Calculated properties

FeGa2O4 (space group P-3m1) by rVV10 => ΔHf -1.65 eV/atom
hcp Au (space group P63/mmc) by HSE06 => lowest zone-centre optic mode frequency (negative when imaginary) 47.25 cm-1
Hf₂ZnN (space group R3̄m), ε_biax = -2.4% in the (0001) plane by PET-OMat-S (machine-learned potential) => mean atomic volume 15.2 Å³/atom
BeO (space group P4₂/mnm), uniaxial strain ∥ [100]: +3% by r²SCAN => lattice constant c 2.671 Å, mass per unit volume 2.877 g/cm³, mean nearest-neighbour (NN) spacing 1.619 Å, min. Be–1NN distance 1.619 Å, maximum first-shell bond length around beryllium 1.694 Å, average strain perpendicular to the loading direction -0.723 % [experimental value: unstrained BeO (beta, tetragonal, P42/mnm): density = 2.69 g/cm³; unstrained BeO (tetragonal, rutile-like, P42/mnm): c = 2.74 Å (high-temperature phase, above 2050-2150 C)]